Q: What does BEEF-vdW + harmonic transition-state theory on rescaled rev-vdW-DF2 geometries and vibrations give for N out-diffusion at the stepped Mo(321) surface (10.8 at./nm² of adsorbed N (6 per simulation cell), weakest-bound atom migrating from the deeper (2.15–4.3 Å) to the shallower (≤ 2.15 Å) subsurface region, most stable site in each, others as surface spectators) (remark: not checked against measurements; a whole plane shifted sideways, so it may depend on the slab's size)?
A: The log10 of the rate constant in s⁻¹ (200 °C) is 0.0, the log10 of the rate constant in s⁻¹ (300 °C) is 2.2 and the log10 of the rate constant in s⁻¹ (400 °C) is 3.8.

Task: estimate the rev-vdW-DF2//r2SCAN+rVV10 result for the reaction GaBr3* → Ga vacancy + GaBr3(g) at a top Ga atom (originally bonded to 6 F) on GaF3(01-12) surface at a six-coordinate site (2.01 nm^2 surface supercell) (remark: not checked against measurements; a state may be metastable).
Answer: desorption energy of the etch product 1.97 eV

Task: estimate the HISS result for a B–Al defect pair (B_Si–Al_Si) in diamond cubic Si (Fd-3m, No. 227) (total magnetization (μB): 1 for q = -1, 0 for q = -2) (remark: the pair isn't bound at some charges; such values missed their lab check).
Answer: emission width at 0 K (electron capture at charge -1) 0.24 eV and emission width at 0 K (hole capture at charge -2) 0.18 eV

Q: What does PBEsol give for an AlGaSe2Te monolayer of the α-In2Se3 structure type, stacked Se-Al-Te-Ga-Se upward from the bottom (polar start, lower cation fourfold and upper cation sixfold coordinated, relaxed) (remark: not checked against measurements; rough, as the gap is nearly or fully closed; the polar form is unstable; another form is lower than the polar one)?
A: The valence band maximum relative to the vacuum above is -4.897 eV and the conduction band minimum relative to the vacuum above is -5.133 eV.

Q: What does rev-vdW-DF2 give for an ordered monolayer of the sulfonic acid C8H18O3S (R-SO3H → RSO3* + H*, R = octyl, H* on a surface anion) on alpha-phase Al2O3 with a clean exposed (1-102) plane (remark: this kind of calculation missed its lab check)?
A: The packing density with the lowest energy per molecule (out of 2.74 and 4.11) is 4.11 molecules/nm².

Q: What does r2SCAN+rVV10 give for a short-circuited capacitor of wurtzite Al0.67Sc0.33N (0001) between a Pt(111) bottom electrode and a Pd(111) top electrode (8 cation planes thick, ordered alloy with zigzag chains of the rarer cation, fcc Pt and fcc Pd strained to fit the film, abrupt single-domain model, polarized toward the top interface, planes counted from the interface that the polarization points away from) (remark: not checked against measurements)?
A: The mean cation Bader charge in cation plane 1 is 2.23 e, the mean cation Bader charge in cation plane 2 is 2.23 e, the mean cation Bader charge in cation plane 3 is 2.23 e, the mean cation Bader charge in cation plane 4 is 2.23 e, the mean cation Bader charge in cation plane 5 is 2.23 e and the mean cation Bader charge in cation plane 6 is 2.23 e.

Task: estimate the HSE06 ΔSCF on r2SCAN+rVV10 geometries result for a Si atom (in SiH3; bonded to 3 H, and to O of the surface) of the adsorbed product of the step O-H* + SiH3(NiPr2) → O-SiH3* + HNiPr2 on AlN(10-10) with one OH on each surface Al atom and one H on each surface N atom (1.08 nm⁻² coverage) (remark: not checked against measurements; the surface is metastable, as it has a lower form; the product may have lower forms).
Answer: core-level Si 2p3/2 binding-energy shift (relative to Si bonded to 3 H and N in gaseous SiH3(NiPr2)) -0.28 eV

Task: estimate the r2SCAN+rVV10 result for the etch step (*O)2Si(OH)2 + H2O(g) + H2O(g) → (*O)Si(OH)3 + *OH + H2O(g) (H2O breaking the Si-O back bond, with a second H2O as the proton's relay; once the site has reacted with 1 H2O) on non-crystalline SiO2 with free OH at an areal density of 1.4 nm⁻² (Si site with initial Si-O bond lengths of 1.61, 1.63, 1.63 and 1.64 Å, cleavage of the 1.61 Å bond, 1.45 nm² surface cell) (remark: one patch of a glass that a learned potential made; one site of one small amorphous model; the surface is metastable, as it has a lower form).
Answer: highest occupied level of the slab (before the step, relative to vacuum) -7.82 eV, lowest unoccupied level of the slab (before the step, relative to vacuum) -1.82 eV, highest occupied level of the slab (after the step, with any gaseous product gone, relative to vacuum) -7.82 eV and lowest unoccupied level of the slab (after the step, with any gaseous product gone, relative to vacuum) -2.03 eV

Task: estimate the HSE06 (partly with r2SCAN force constants) + T-matrix and Boltzmann transport result for W on C's site in 4H-SiC (P63mc) (4H polytype, hexagonal (h) C site, charge +3, 1 unpaired electron, W relaxed off the site, like an interstitial beside a vacancy, no free-carrier scattering, 1e20 defects/cm³, averaged over directions) (remark: the same calculation in r2SCAN missed its lab check on dopants that give free carriers; leaves out scattering by the defect's spin or reorientation; from a small supercell, whose images affect the defect strongly).
Answer: lattice thermal conductivity at 300 K (with only the defect's mass change) 138 W/(m K)

Task: estimate the r2SCAN+rVV10 result for an N atom (bonded to 2 H and C, and to Cu of the surface) of intact adsorbed (3-aminopropyl)triethoxysilane on Cu(111) (clean surface) (0.67 nm⁻² coverage).
Answer: bond length N-H 1.02 Å, bond length N-C 1.48 Å, bond length N-Cu (to the surface) 2.10 Å and height above the adsorbate-free surface's top heavy atom 2.3 Å

Q: What does PBEsol on HSE06 geometries give for a Ga–Al defect pair (Ga_Ti–Al_Ti) in rutile TiO2 (P4_2/mnm, No. 136) (charge -1, spin 1/2, about C1 symmetry, nucleus: Ti with 6 O at 1.89 to 2.00 Å, 4.45 Å from the atom with the most spin) (remark: this charge is never the stable one)?
A: The isotropic ⁴⁷Ti hyperfine coupling a is -0.23 MHz, the axial ⁴⁷Ti hyperfine coupling b (A∥ = a + 2b) is -0.14 MHz, the quadrupole coupling eQVzz/h of ⁴⁷Ti is -18.2 MHz and the net spin on the atom (in its Voronoi cell) is -0.001 electrons.

Task: estimate the r2SCAN result for (Ca, Hf) co-doped layered hexagonal Al0.75Sc0.25N with 4.17% Ca and 4.17% Hf on the cation sites, layers held flat (fully relaxed, single Al32Sc12Hf2Ca2N48 SQS) (remark: not checked against measurements).
Answer: lattice constant a 3.448 Å and lattice constant c 4.313 Å

Q: What does LAK on r2SCAN geometries give for an O atom (bonded to 4 In; 3.42 Å from the defect) at an O vacancy holding one H (charge +1; as H on metal; the missing O was bonded to 3 In; nearest metals In at 2.0 Å, In at 2.3 Å, In at 2.3 Å, Zn at 3.0 Å and In at 3.4 Å) in amorphous In-Zn-O with In:Zn = 5:1 (remark: such values missed their lab check; a learned potential made the glass)?
A: The quadrupole coupling C_Q of ¹⁷O is 1.85 MHz.

Task: estimate the r2SCAN result for tetragonal MoSi2(110)/bcc Ta(110) coincidence interface with As substituting for Si (replacing the most compressed Si, coverage one solute atom per 1.06 nm², 3:7 matching of surface cells, rotation 24.7°, Ta strain 1.4% and -3.1%) (remark: not checked against measurements; an idealized interface, with no sites tried inside the Ta).
Answer: segregation energy from a substitutional site in bulk MoSi2 (negative if bound) -0.24 eV

Task: estimate the LAK on r2SCAN geometries result for a Zn atom (bonded to 5 O at 1.97 to 2.10 Å) in amorphous phase of In-Ga-Zn-O with 1:4:1 cation stoichiometry (quenched structure 7, no defects) (remark: such values missed their lab check; a learned potential made the glass).
Answer: quadrupole coupling C_Q of ⁶⁷Zn 10.7 MHz

Task: estimate the ωB97M-V/C-PCM//B3LYP-D4 result for the aqueous oxidation of the Si-B bond of SiF3-BH3⁻ (a cluster model of boron-doped silicon) by peracetic acid (1 M etchant, +3 explicit H2O, multi-step oxidation) (remark: this method missed its lab check; in ωB97M-V/SMD it lies below a neighboring minimum, so is no barrier from that side).
Answer: Gibbs energy of the first transition state relative to the separated reactants (Si-O forms and 2 H transfers, 25 °C) 110.0 kJ/mol

Task: estimate the r2SCAN-D4//ωB97X-D3(BJ) result for the addition Nb((CH3)3CN)(N(CH3)2)3(g) + BH3(g) → NbH(BH2NC(CH3)3)(N(CH3)2)3(g) (remark: not checked against measurements; a species has a lower, rearranged form).
Answer: reaction enthalpy at 298 K -122.5 kJ/mol

Task: estimate the r2SCAN on r2SCAN+rVV10 geometries result for a free-standing (111) film of 10 cation layers cut from polar orthorhombic (Pca21) HfO2 (polar axis c, with 4 H2O taken up on each face and 1 × (H⁺ taken off on the positive face and H⁺ added on the negative face) per 45 Å² cell) (remark: not checked against measurements; some molecules are loosely bound and turn easily; sensitive to the arrangement of H).
Answer: vacuum level at the polarization's positive face minus that at its negative face 1.32 eV

Task: estimate the HSE06 ΔSCF on r2SCAN geometries result for an O atom (neighbours Ga at 1.81 Å (which has 4 O), Ga at 1.87 Å (5 O), Ga at 2.03 Å (6 O); 3.82 Å from the defect) at interstitial H (charge -1; as H on metal; nearest metals Ga at 1.6 Å, Ga at 1.8 Å, Ga at 2.8 Å, Ga at 2.8 Å and Ga at 3.0 Å) in Ga2O3 (amorphous) (remark: not checked against measurements; a learned potential made the glass; usually not the lowest form at this charge; includes a lasting rearrangement of the glass; without the cell's charged background, about 0.2 eV higher per unit of positive charge).
Answer: core-level O 1s binding-energy shift (relative to its element's mean in the defect-free film) 0.24 eV

Task: estimate the B3LYP-D4/C-PCM result for the intermediate in the aqueous cleavage of the In-N bond of In(OH)F(H2O)-NHIn(OH)2(H2O) (a cluster model of InN) by H2O2 (keeping its O-O bond) (3 further explicit waters, etchant at 1 mol/L, a path on which the metal first binds the new group; at this point: with the bond whole and a new group other than water on the metal).
Answer: In-N distance (bond to the leaving group) 2.220 Å

Q: What does PBE0-D3(BJ) on r2SCAN+rVV10 geometries give for the reaction Ge-O + CH3OH → Ge-OCH3 + H-O of one molecule with one Ge-O bond in amorphous phase of GeO2 (bond with min. E_TS among those tested) (remark: barely checked against measurements; a learned potential made the glass; probably about 0.2 eV too low, to judge by coupled cluster on molecules; the attacked bond doesn't fully break)?
A: The activation barrier (from the molecule's lowest state beside the bond) is 0.54 eV.

Q: What does LDA on r2SCAN+rVV10 geometries give for a free-standing (100) film of 8 cation layers cut from tetragonal (P42/nmc) Hf0.5Zr0.5O2 (indexed on a 3.6 × 3.6 × 5.2 Å cell, Hf and Zr in alternate planes, with 1 × (O replaced by 2 F) on each face per 37 Å² cell) (remark: not checked against measurements; the bare film is only metastable; it may have no barrier to the lower form; only metastable)?
A: The energy change from the bare film (per O replaced by 2 F, taking up HF and giving off H2O, negative if favorable) is -3.288 eV.

Task: estimate the ωB97X-V result for the transition state for the gas-phase ligand-exchange reaction WO(CH3)F3 + Al(CH3)3 → WO(CH3)2F2 + Al(CH3)2F (on the singlet potential energy surface).
Answer: magnitude of the imaginary frequency 61 cm-1 and total Hirshfeld charge on the first reactant's atoms -0.12 e

Task: estimate the r2SCAN result for a Si vacancy near the interface of a HfO2/SiO2 bilayer on Si0.75Ge0.25(001) strained to match Si (in Si0.75Ge0.25, 1.6 Å off interface 4, lower face (001) of Si0.75Ge0.25 against SiO2, bonded to 4 Si) (remark: one site in one model; shallow levels aren't counted; includes a wider rearrangement of the stack).
Answer: stable charge with the Fermi level at the VBM of Si0.75Ge0.25 0.00 e and stable charge with the Fermi level at the CBM of Si0.75Ge0.25 -1 e